Simulation summary

[r2SCAN+rVV10] α-cristobalite SiO2(101) with 4.9 single silanols per nm², band of the symmetric N-C stretch of CH3 bonded to N (one mode per cell) at the reacting site before the step O-Hf(C5H5)(NMe2)(OH)* + H2O → O-Hf(C5H5)(OH)2* + HNMe2 (earlier: HfCp(NMe2)3 binds at O-H and loses NMe2 as HNMe2, then H2O replaces the grafted group's NMe2 with OH, releasing HNMe2), 1.6 nm² cell: mean length of the stretching bonds = 1.458 Å, Cartesian force constant between the bond's two atoms (along the bond) = 19.5 eV/Å², share of the named motion in the band = 71 %
[r²SCAN] amorphous In-Ga-Zn-O (In:Ga:Zn = 5:1:3), In atom (bonded to 6 O; to 5 O without the defect; 3.19 Å from the defect) at an O vacancy holding one H (charge -1; as H on metal; the missing O was bonded to 2 In and 2 Zn; nearest metals In at 1.6 Å, In at 2.0 Å, Zn at 2.1 Å, Zn at 3.2 Å and Zn at 3.5 Å) (remark: such values missed their lab check, which had only other elements; a learned potential made the glass; metals trap two of the electrons, and in HSE06 such forms are almost never as stable as charge +1): quadrupole coupling C_Q of ¹¹⁵In = -213 MHz, field-gradient asymmetry η = 0.86
[r2SCAN ΔSCF on HSE06 geometries] orthorhombic Hf0.5Zr0.5O2(100) on amorphous SiO2, Si atom (bonded to 4 O at 1.56 to 1.69 Å; 2.9 Å from the defect's centre; 1.0 Å into the amorphous SiO2 from the interface) at an O vacancy with added Cl (charge +1; 0.1 Å into the amorphous SiO2 from the interface) in a stack (remark: atoms' shifts narrowly missed their lab check; one small model of the interface; the alloy is an ordered stand-in; the frozen core made Si's shifts 12% too large in test molecules): core-level Si 2p binding-energy shift (relative to the mean line inside the amorphous SiO2 without the defect) = 0.38 eV
[optB88-vdW] WSe2 (P63/mmc), 2H polytype, in tension along [10-10], other stresses relaxed (remark: the same calculation in r2SCAN+rVV10 missed its lab check): ideal tensile strength (first peak of the true stress) = 21.7 GPa
[r²SCAN] amorphous InGaZnO4 (cooled at 270 K/ps), O atom (bonded to 1 In, 1 Ga and 2 Zn; 2.75 Å from the defect) at interstitial H (charge +1; as a hydroxyl; nearest metals Zn at 2.3 Å, Zn at 2.5 Å, Ga at 2.7 Å, Ga at 3.0 Å and In at 3.0 Å) (remark: not checked against measurements; a learned potential made the glass; without the cell's charged background, about 0.2 eV higher per unit of positive charge; with the core hole its sign may differ): initial-state O 1s binding-energy shift (relative to its element's mean in the defect-free film) = 0.89 eV, initial-state O 1s binding-energy shift (relative to the same atom without the defect) = 0.52 eV
[HSE06] α-GaN, Zn-Zn pair (Zn_{Ga}–Zn_{Ga}), charge 0, spin 1, about Cs symmetry, nucleus: N with 2 Ga at 1.93 Å and 2 Zn at 2.06 Å, with the most spin (remark: probably depends on the cell's size): isotropic ¹⁴N hyperfine coupling a = 10.1 MHz, axial ¹⁴N hyperfine coupling b (A∥ = a + 2b) = 12.1 MHz, quadrupole coupling eQVzz/h of ¹⁴N = 3.53 MHz, field-gradient asymmetry η = 0.24, net spin on the atom (in its Voronoi cell) = 0.603 electrons, net s spin on the atom (in its PAW sphere) = 0.015 electrons
[HSE06 ΔSCF on r2SCAN geometries] bixbyite In2O3 (Ia-3), Ga on In's site next to Zr on In's site, charge +1, on the In site with 6 O at 2.18 Å and the In site with 6 O at 2.13 to 2.23 Å, atom: O with 1 Zr at 2.08 Å, 1 Ga at 2.11 Å and 2 In at 2.29 Å, 2.1 Å from the defect (remark: such values missed their lab check): core-level O 1s binding-energy shift (relative to the perfect crystal) = 0.40 eV
[r2SCAN on r2SCAN+rVV10 geometries] 6-cation-layer rutile (P42/mnm) SnO2(110) slab in vacuum, 2×1 cell, bare, doped with 2 Ga for Sn and 1 O vacancy per 43 Å² cell, dopants in the middle layers (remark: not checked against measurements): solution energy (taking up β-Ga2O3 and giving off rutile SnO2) = 0.857 eV per Ga, magnitude of the change on doping in the vacuum-level step = 0.05 eV
[DD-RSH-CAM] tetragonal perovskite BaO3Ti, Pd-for-Ba substitution (Pd_{Ba}) (remark: the perfect host is probably unstable at 0 K): emission width at 300 K (electron capture at charge +1) = 0.71 eV
[r2SCAN+rVV10] wurtzite polymorph of Zn0.67Mg0.33O with Se substituting for 2.08 of every 100 anions, stress-free, one quasi-random Zn32Mg16O47Se cell, lowest unconstrained path found for polarization reversal in 48 formula units (remark: not checked against measurements): switching barrier = 61.8 meV per formula unit
[RPBE ΔSCF on r2SCAN+rVV10 geometries] clean (100) surface of TiN, Cl atom (in Cl2Si; bonded to Si, and to Ti of the surface; one of 2 alike) of the adsorbed product of the step SiCl3* → SiCl2* + Cl* (earlier: Si2Cl6 dissociates at its bond to SiCl3; SiCl3 = trichlorosilyl), coverage 0.86 per nm² (remark: not checked against measurements; the program warned about the relaxation's electronic state; the product may have lower forms): core-level Cl 2p3/2 binding-energy shift (relative to Cl bonded to Si in gaseous Si2Cl6, after adding the adsorbate-free surface's work function) = -3.97 eV
[rev-vdW-DF2] bare Ru(0001), band of the C-H stretch of CH3 bonded to N (the higher in wavenumber of 2 such; 2 modes per cell) at the reacting site before the step SiMe3* → SiMe2* + Me* (earlier: SiMe3(NMe2) dissociates at its bond to NMe2), 1.0 nm² cell: mean length of the stretching bonds = 1.109 Å
[r2SCAN+rVV10] cubic rocksalt (B1) AlN with magnesium and tungsten substituting 25% and 8.33% of the cations, respectively, stress-free, one quasi-random Al32Mg12W4N48 cell: effective coordination number of Al = 5.8, mean bond length of Al = 2.036 Å, effective coordination number of Mg = 5.9, mean bond length of Mg = 2.133 Å, effective coordination number of W = 5.5, mean bond length of W = 1.997 Å
[RPBE on r2SCAN geometries] C2SiTi3 (P63/mmc), Na_{i} diffusion (remark: not checked against measurements): migration barrier (within the (001) plane) = 0.25 eV, upper bound on the migration barrier (in all three dimensions) = 6.22 eV, solution energy at the highest saddle (against bulk Na) = 4.01 eV
[GGA-PBEsol] Rh (Fm-3m), molybdenum impurity atom on the (111) facet, unreconstructed, with the B step (close-packed, with a triangular microfacet), on the vicinal (332) surface with terraces 12.3 Å wide, one Mo per 8.0 Å of step, relative to Mo in place of a top-layer Rh atom in the terrace's middle (remark: not checked against measurements): site energy (in place of a step-edge Rh atom) = 0.08 eV, site energy (in place of a top-layer Rh atom at the step's foot) = -0.45 eV, site energy (attached to the step as an adatom, with the extra Rh atom at the bulk's energy) = 0.93 eV, site energy (as an adatom on the terrace, with the extra Rh atom at the bulk's energy) = 1.93 eV
[r2SCAN+rVV10 on rev-vdW-DF2 geometries] pristine Ta(110), ordered monolayer of the phosphonic acid C6H6F9O3P (R-PO(OH)2 → RPO3H* + ½ H2, R = 1H,1H,2H,2H-perfluorohexyl), 3.72 molecules per nm², 2 per cell (remark: not checked against measurements): reaction energy per molecule (from the uncoated surface and the gas, negative if favourable) = -3.80 eV, work function of the uncoated surface = 5.01 eV
[RPBE//r2SCAN+rVV10] hydroxylated monoclinic HfO2(-111) surface bearing 2.3 terminal OH and 2.3 bridging OH per nm², reaction O-H* + BH3 → O-BH2* + H2 (first ligand exchange), 1.31 nm² cell (remark: not checked against measurements): adsorption energy before reaction (negative if bound) = -1.22 eV
[HSE06] V_O near the orthorhombic HfO2(100)/amorphous SiO2 interface, 0.7 Å into the orthorhombic HfO2 from interface 1, at a site bonded to 2 Hf (remark: one site in one model; a lower state of another sort isn't counted; this method missed its lab check): transition level above valence band of orthorhombic HfO2 (+2/+1) = 4.44 eV, transition level below conduction band of orthorhombic HfO2 (+2/+1) = 1.59 eV, transition level above valence band of amorphous SiO2 (+2/+1) = 5.00 eV, transition level below conduction band of amorphous SiO2 (+2/+1) = 2.47 eV
[ωB97M-V//ωB97X-D3(BJ)] the gas-phase dissociation AsH2(NiPr2)⁺ → AsH2 + NiPr2⁺ (rearranged) (remark: not checked against measurements; the ion is at best metastable): dissociation energy at 0 K = -0.59 eV
[PBEsol ΔSCF on r2SCAN+rVV10 geometries] bare Ti(0001), surface Ti atom (bonded to H and 9 Ti, and to C and Si of the adsorbate; 0.3 Å below the adsorbate-free surface's top heavy atom; one of 2 alike) beside reacted SiMe3Cl (split into C3H7Si (on Ti), 2 × H (on Ti) and Cl (on Ti)), coverage 0.84 per nm² (remark: its lab check passed, but had no case like this; other products may be lower): core-level Ti 2p3/2 binding energy (from the Fermi level, calibrated to one measured line) = 453.58 eV, core-level Ti 2p3/2 binding-energy shift (relative to the substrate's own line) = -0.15 eV
[RPBE] a single Pd adatom on W(100) (remark: the same calculation in r2SCAN+rVV10 missed its lab check on barriers): hopping diffusion barrier in the easiest direction = 0.602 eV, hopping diffusion barrier in the second easiest direction = 0.648 eV
[HSE06 on r2SCAN geometries] a-InZnO (In:Zn = 1:5), Zn atom (bonded to 4 O; 1.98 Å from the defect) at an O vacancy with one H 4.0 Å away (charge -1; as H on metal; the missing O was bonded to 4 Zn; the metals nearest to the vacant site are In at 1.9 Å, Zn at 2.0 Å, Zn at 2.0 Å, Zn at 2.0 Å and In at 3.2 Å) (remark: such values missed their lab check; a learned potential made the glass; it may ionize in a larger cell; metals trap two of the electrons, and in HSE06 such forms are almost never as stable as charge +1): quadrupole coupling C_Q of ⁶⁷Zn = -16.1 MHz
[r²SCAN] a-GaZnO (Ga:Zn = 1:5), Zn atom (bonded to 4 O at 1.96 to 2.03 Å), defect-free, quenched sample 5 (remark: such values missed their lab check; a learned potential made the glass): quadrupole coupling C_Q of ⁶⁷Zn = 16.7 MHz, field-gradient asymmetry η = 0.23
[r2SCAN+rVV10//rev-vdW-DF2] AlH2(N(CH3)2) adsorbate on the Al-terminated (10-11) surface of Ni2Al3 (remark: the same calculation in rev-vdW-DF2 missed its lab check): adsorption energy (negative if bound) = -2.86 eV, formation energy (against Al(s), CH4(g), NH3(g) and H2(g)) = -0.11 eV